Calculations on an inhibitor layer of hexanethiol (bound by HexSH + OH* → C6H13S* + H2O) on a-HfO2 slab with 6.7 surface OH per nm² (slab cell with a surface area of 1.19 nm²) with optB88-vdW//r²SCAN+rVV10 (remark: r2SCAN+rVV10 missed its lab check on layers' densities and losses; one patch of a glass that a learned potential made; the full layer is unfavourable at 200 °C and 100 Pa) yield a differential reaction energy per molecule between coverages of 3.3 and 4.2 nm⁻² of -0.15 eV and a differential reaction energy per molecule between coverages of 4.2 and 5 nm⁻² of 0.41 eV.
Calculations on an ordered monolayer of the alcohol C8H18O (R-OH → RO* + ½ H2, R = octyl) on bare Cu(111) with BEEF-vdW on rev-vdW-DF2 geometries (remark: not checked against measurements; a small difference, which magnifies errors) yield an energy change per molecule added on taking the packing density from 3.64 to 4.55 per nm² (negative if energy is released) of 0.2 eV and an energy change per molecule added on taking the packing density from 4.55 to 5.21 per nm² (negative if energy is released) of -0.1 eV.
Calculations on an ordered monolayer of the phosphonic acid C4H11O3P (R-PO(OH)2 → RPO3* + H2, R = butyl) on bare Ru(0001) with r²SCAN+rVV10 on rev-vdW-DF2 geometries (remark: not checked against measurements; a small difference, which magnifies errors) yield an energy change per molecule added on taking the packing density from 3.17 to 3.97 per nm² (negative if energy is released) of -2.6 eV and an energy change per molecule added on taking the packing density from 3.97 to 4.54 per nm² (negative if energy is released) of -2.1 eV.
With rev-vdW-DF2, we obtain for an ordered monolayer of the phosphonic acid C8H19O3P (R-PO(OH)2 → RPO3H* + H*, R = octyl, H* on a surface anion) on adsorbate-free α-Al2O3(0001) (remark: not checked against measurements; a small difference, which magnifies errors; at one density or more, protons moved, so the layer isn't quite the equation's product; at one density or more, includes a rearrangement of the surface) an energy change per molecule added on taking the packing density from 2.56 to 3.41 per nm² (negative if energy is released) of -2.0 eV and an energy change per molecule added on taking the packing density from 3.41 to 5.11 per nm² (negative if energy is released) of -3.6 eV.
With r²SCAN+rVV10, we obtain for an inhibitor layer of trimethoxy(phenyl)silane (bound by SiPh(OMe)3 + H* → SiC8H11O2* + CH4O) on a-SiO2 slab with 4.1 surface OH per nm² (slab cell with a surface area of 1.45 nm²) (remark: this method missed its lab check on layers' densities and losses; one patch of a glass that a learned potential made; the slab has a lower form; this layer may not form) a differential reaction energy per molecule between coverages of 0 and 0.7 nm⁻² of -0.96 eV, a differential reaction energy per molecule between coverages of 0.7 and 1.4 nm⁻² of -0.66 eV, a differential reaction energy per molecule between coverages of 1.4 and 2.1 nm⁻² of -0.70 eV and a differential reaction energy per molecule between coverages of 2.1 and 2.8 nm⁻² of -0.17 eV.
With BEEF-vdW on rev-vdW-DF2 geometries, we obtain for an ordered monolayer of the phosphonic acid C11H23O3P (R-PO(OH)2 → RPO3H* + ½ H2, R = undec-10-enyl) on adsorbate-free Mo(110) surface (remark: not checked against measurements; a small difference, which magnifies errors) an energy change per molecule added on taking the packing density from 3.58 to 4.09 per nm² (negative if energy is released) of -3.2 eV and an energy change per molecule added on taking the packing density from 4.09 to 4.77 per nm² (negative if energy is released) of -3.4 eV.
Calculations on an ordered monolayer of the carboxylic acid C7H6O2 (R-COOH → RCOO* + H*, R = phenyl, H* on a surface anion) on TiO2 (anatase, (101) surface, no adsorbates) with optB88-vdW on rev-vdW-DF2 geometries (remark: not checked against measurements; a small difference, which magnifies errors; at one density or more, protons moved, so the layer isn't quite the equation's product) yield an energy change per molecule added on taking the packing density from 3.45 to 5.17 per nm² (negative if energy is released) of -1.2 eV.
With RPBE//r²SCAN+rVV10, we obtain for an inhibitor layer of butanoic acid (bound by nPrCOOH → C4H7O* + O* + ½ H2) on W(110) (clean surface) (slab cell with a surface area of 1.48 nm²) (remark: r2SCAN+rVV10 missed its lab check on layers' densities and losses; the first product reacted further) a differential reaction energy per molecule between coverages of 4 and 4.7 nm⁻² of 0.87 eV.